LiBa<sub>3</sub>Nb<sub>2</sub>O<sub>9</sub> in P-3m1, No. 164, neutral interstitial He (He<sub>i</sub>), 30-atom simulation cell by DFT (r2SCAN) (remark: doubtful: the cells may differ in a second way, such as a distortion that only some of them made, so their differences needn't come from the stated change) => largest shift of a host atom 0.693 Å
Cs2PdTeO6 in P-3m1, neutral Kr interstitial, 30-atom cell by DFT (r2SCAN) => largest shift of a host atom 0.784 Å
ordered Si<sub>0.5</sub>Sn<sub>0.5</sub> in Fmmm, No. 69, neutral interstitial Li (Li<sub>i</sub>), 48-atom simulation cell by DFT (r2SCAN) => largest shift of a host atom 0.092 Å
VCr<sub>2</sub>AlB<sub>4</sub> in Pmmm, No. 47, neutral interstitial N (N<sub>i</sub>), 32-atom simulation cell by DFT (r2SCAN) => largest shift of a host atom 0.121 Å
PtAl<sub>8</sub> in I4/mmm, No. 139, neutral interstitial He (He<sub>i</sub>), 27-atom simulation cell by DFT (r2SCAN) => largest shift of a host atom 0.319 Å
ZrTa<sub>2</sub>C<sub>3</sub> in C2/c, No. 15, neutral interstitial H (H<sub>i</sub>), 36-atom simulation cell by DFT (r2SCAN) => largest shift of a host atom 0.178 Å
Mg<sub>2</sub>CdZn<sub>4</sub>O<sub>7</sub> in Cm, No. 8, neutral Cd interstitial (Cd<sub>i</sub>), 28-atom simulation cell by DFT (r2SCAN) => largest shift of a host atom 1.406 Å
ordered MoVSe<sub>3.5</sub>Te<sub>0.5</sub> in Cm, No. 8, neutral vanadium interstitial, 24-atom simulation cell by rVV10 (remark: doubtful: the cells may differ in a second way, such as a distortion that only some of them made, so their differences needn't come from the stated change) => largest shift of a host atom 1.022 Å
Ti<sub>3</sub>GaC in Cmmm, No. 65, neutral Ti interstitial (Ti<sub>i</sub>), 30-atom simulation cell by DFT (r2SCAN) => largest shift of a host atom 0.988 Å
Rb<sub>2</sub>NbCl<sub>6</sub> in Fm-3m, No. 225, neutral interstitial He (He<sub>i</sub>), 36-atom simulation cell by DFT (r2SCAN) => largest shift of a host atom 0.017 Å
VMo<sub>2</sub>CrO<sub>6</sub> in R3, No. 146, neutral Mo interstitial (Mo<sub>i</sub>), 40-atom simulation cell by DFT (PBEsol) => largest shift of a host atom 0.185 Å
La<sub>2</sub>CrGa<sub>6</sub> in Fm-3m, No. 225, neutral Cr interstitial (Cr<sub>i</sub>), 36-atom simulation cell by DFT (PBEsol) (remark: not the ground state; doubtful) => largest shift of a host atom 0.522 Å
Mg2In9Ga in P4/mmm, neutral Mg interstitial, 24-atom cell by DFT (r2SCAN) => largest shift of a host atom 2.017 Å
Rb<sub>2</sub>Mn<sub>3</sub>S<sub>4</sub> in C2/m, No. 12, neutral Rb interstitial (Rb<sub>i</sub>), 36-atom simulation cell by DFT (PBEsol) (remark: not the ground state) => largest shift of a host atom 0.710 Å
Cd<sub>4</sub>Hg<sub>2</sub>S<sub>3</sub>Se<sub>3</sub> in Pmm2, No. 25, neutral Hg interstitial (Hg<sub>i</sub>), 24-atom simulation cell by DFT (r2SCAN) => largest shift of a host atom 2.099 Å
CdZn<sub>2</sub>O<sub>3</sub> in P2<sub>1</sub>, No. 4, neutral O interstitial (O<sub>i</sub>), 24-atom simulation cell by DFT (r2SCAN) => largest shift of a host atom 0.955 Å
SrMn<sub>2</sub>F<sub>6</sub> in P-31m, No. 162, neutral F vacancy (V<sub>F</sub>), 27-atom simulation cell by DFT (r2SCAN) => largest shift of a host atom 0.129 Å
Cs<sub>3</sub>MnCl<sub>5</sub> in I4/mcm, No. 140, neutral Cl interstitial (Cl<sub>i</sub>), 36-atom simulation cell by DFT (r2SCAN) => largest shift of a host atom 1.488 Å
Au<sub>5</sub>SiSb in P4/mmm, No. 123, neutral Sb interstitial (Sb<sub>i</sub>), 28-atom simulation cell by DFT (r2SCAN) => largest shift of a host atom 0.314 Å
ordered CoGe<sub>0.375</sub>Si<sub>0.625</sub> in R3, No. 146, neutral interstitial B (B<sub>i</sub>), 64-atom simulation cell by DFT (r2SCAN) => largest shift of a host atom 0.313 Å
Cu2Cr3AsS8 in R-3m, neutral H interstitial, 28-atom cell by DFT (r2SCAN) => largest shift of a host atom 0.372 Å
Ca<sub>2</sub>Pt<sub>4</sub>ZnSn<sub>3</sub> in P-4m2, No. 115, neutral Zn interstitial (Zn<sub>i</sub>), 30-atom simulation cell by DFT (r2SCAN) => largest shift of a host atom 1.710 Å
BaOsTeO<sub>6</sub> in P312, No. 149, neutral interstitial Ne (Ne<sub>i</sub>), 27-atom simulation cell by DFT (r2SCAN) => largest shift of a host atom 0.144 Å
Ru<sub>2</sub>CuAl<sub>3</sub> in P4/nmm, No. 129, neutral interstitial B (B<sub>i</sub>), 24-atom simulation cell by DFT (r2SCAN) => largest shift of a host atom 0.426 Å
Y<sub>2</sub>MnNi<sub>4</sub>P<sub>3</sub> in P-4m2, No. 115, neutral interstitial N (N<sub>i</sub>), 40-atom simulation cell by DFT (r2SCAN) => largest shift of a host atom 0.433 Å
MoIn<sub>2</sub>SbO<sub>8</sub> in Cmmm, No. 65, neutral O vacancy (V<sub>O</sub>) (next to 1 Mo), 24-atom simulation cell by DFT (r2SCAN) (remark: not the ground state) => largest shift of a host atom 0.367 Å
ordered CaPd<sub>2</sub>P<sub>0.5</sub>As<sub>1.5</sub> in P-4m2, No. 115, neutral interstitial B (B<sub>i</sub>), 40-atom simulation cell by DFT (r2SCAN) => largest shift of a host atom 0.459 Å
ordered Ga<sub>0.75</sub>Al<sub>0.25</sub>N in Fmm2, No. 42, neutral interstitial O (O<sub>i</sub>), 32-atom simulation cell by hybrid DFT (HSE06) => largest shift of a host atom 0.530 Å
Zr<sub>6</sub>AuBi<sub>2</sub> in P31m, No. 157, neutral interstitial H (H<sub>i</sub>), 27-atom simulation cell by DFT (r2SCAN) => largest shift of a host atom 0.076 Å
ordered Fe<sub>3</sub>Ge<sub>0.5</sub>Si<sub>0.5</sub> in P4/mmm, No. 123, neutral interstitial C (C<sub>i</sub>), 32-atom simulation cell by DFT (PBEsol) => largest shift of a host atom 0.097 Å
silver bismuth tungstate in I-4, No. 82, neutral interstitial H (H<sub>i</sub>), 24-atom simulation cell by DFT (r2SCAN) => largest shift of a host atom 0.479 Å
NbVCu<sub>2</sub>Ge<sub>4</sub> in P4mm, No. 99, neutral interstitial H (H<sub>i</sub>), 32-atom simulation cell by DFT (r2SCAN) => largest shift of a host atom 0.144 Å